Simulation summary

According to DFT-PBEsol, cubic Na3Sb in Fm-3m (+1.5% biaxial strain in the (001) plane) has an energy relative to the unstrained cell of 0.564 meV/atom and a mean in-plane stress, positive in tension of 0.238 GPa.
According to SevenNet-0 (machine-learned potential), intermetallic La$_{2}$Ag$_{2}$Al in Immm (keeping the Ca$_{2}$Ag$_{2}$Al lattice) has a lowest optical phonon at the zone centre (negative if imaginary) of 47.57 cm⁻¹.
According to hybrid DFT (HSE06), ordered Mg$_{0.2}$Hg$_{0.4}$Zn$_{0.4}$S in R3m has a computed band gap of 1.70 eV.
At the DFT-PBEsol level, ZrRhPdCu in Pmmm shows a formation energy of -0.64 eV per atom.
At the HISS level, Al$_{6}$AsSb$_{5}$ in P3m1 shows a computed smallest direct gap of 1.399 eV.
According to hybrid DFT (HSE06), Sn$_{3}$Ge$_{2}$Si in I-4m2 has a mean electron effective mass of 0.02 electron masses.
According to WC, intermetallic Ti$_{2}$Sn in I4/mmm (+1.2% shear deformation between [001] and [100]) has a density of states within about 0.2 eV of the Fermi level of 1.093 states/eV per atom and a mean Fermi velocity of 1.859 10⁵ m/s.
According to SevenNet-l3i5 (machine-learned potential), ScTiB$_{4}$ (scandium titanium boride) in Immm has a bulk modulus of 219 GPa.